Calculations on a C atom (bonded to 3 H and C) of intact adsorbed Si(nPr)Cl3 on anatase TiO2(001) hydroxylated to 4.7 terminal OH groups/nm² (adsorption density 0.78 nm⁻²) with HSE06 ΔSCF on r2SCAN+rVV10 geometries (remark: its lab check passed, but had no case like this; the real surface's full reconstruction is left out) yield a C 1s core ionization energy (relative to the vacuum level of the surface with no adsorbate, calibrated using one experimental peak) of 289.85 eV.
With r2SCAN ΔSCF on r2SCAN+rVV10 geometries, we obtain for a C atom (in C8H19MoN2S; bonded to N and 3 C; one of 2 alike) of the adsorbed product of the step O-Mo(NtBu)2(NMe2)* + H2S → O-Mo(NtBu)2(SH)* + HNMe2 (earlier: Mo(NtBu)2(NMe2)2 binds at O-H and loses NMe2 as HNMe2) on α-cristobalite SiO2(101) with 4.9 single silanols per nm² (coverage 0.61 per nm²) (remark: its lab check passed, but had no case like this; the product may have lower forms) a C 1s core ionization energy (relative to the vacuum level of the surface with no adsorbate, calibrated using one experimental peak) of 291.31 eV.
Calculations on a C atom (in C11H24HfN3; bonded to H, 2 C and Hf; one of 5 alike) of reacted HfCp(NMe2)3 (turned into C11H24HfN3 (with H from the slab, on O)) on β-Si3N4 (0001) facet functionalized with OH at 6.0/nm² and NH at 6.0/nm² (adsorption density 0.67 nm⁻²) with HSE06 ΔSCF on r2SCAN+rVV10 geometries (remark: its lab check passed, but had no case like this; the surface is metastable, as it has a lower form; other products may be lower) yield a C 1s core ionization energy (relative to the vacuum level of the surface with no adsorbate, calibrated using one experimental peak) of 289.79 eV.
With HSE06 ΔSCF on r2SCAN+rVV10 geometries, we obtain for a C atom (in C8H18HfO2; bonded to 3 H and C; one of 6 alike) of the adsorbed product of the step O-H* + O-Hf(OtBu)3* → (O)2Hf(OtBu)2* + tBuOH (earlier: Hf(OtBu)4 binds at O-H and loses OtBu as tBuOH) on hydroxylated monoclinic HfO2(-111), with 2.3 terminal OH and 2.3 bridging OH per nm² (coverage 0.76 per nm²) (remark: its lab check passed, but had no case like this; the product may have lower forms) a C 1s core ionization energy (relative to the vacuum level of the surface with no adsorbate, calibrated using one experimental peak) of 289.69 eV.
With r2SCAN ΔSCF on r2SCAN+rVV10 geometries, we obtain for a C atom (bonded to 3 H and N; one of 4 alike) of intact adsorbed Mo(NtBu)2(NMe2)2 on a-Al2O3 functionalized with OH at 7.2 groups/nm² (adsorption density 0.45 nm⁻²) (remark: its lab check passed, but had no case like this; one small patch, and a learned potential made the glass; the surface is metastable, as it has a lower form; at best metastable, as a reacted form is lower; a bond of the surface opens) a C 1s core ionization energy (relative to the vacuum level of the surface with no adsorbate, calibrated using one experimental peak) of 290.68 eV.
With HSE06 ΔSCF on r2SCAN+rVV10 geometries, we obtain for a C atom (in C2H6In; bonded to 3 H and In; one of 2 alike) of reacted InMe3 (split into C2H6BrIn (with Br from the slab, with no bond to the surface) and CH3 (on Si)) on Si(100)-(2×1), with one Br on each dimer atom (coverage 0.85 per nm²) (remark: its lab check passed, but had no case like this; other products may be lower) a C 1s core ionization energy (relative to the vacuum level of the surface with no adsorbate, calibrated using one experimental peak) of 288.59 eV.